Task: estimate the optB88-vdW result for NiCuIn (space group F-43m).
Answer: frequency of the lowest Γ-point optical mode (negative values denote imaginary frequencies) 155.2 1/cm